{"formula": "Al(CH3CH(CH2)CH3)2Cl adsorbed on Al-terminated Ni2Al3(10-11)", "xc": "detailed balance with unit sticking on optB88-vdW//rev-vdW-DF2", "remark": "the same calculation in rev-vdW-DF2 missed its lab check on binding energies", "log10 of the rate constant for desorption in s⁻¹ at 200 °C": -4.0, "log10 of the rate constant for desorption in s⁻¹ at 300 °C": -0.1, "log10 of the rate constant for desorption in s⁻¹ at 400 °C": 2.6}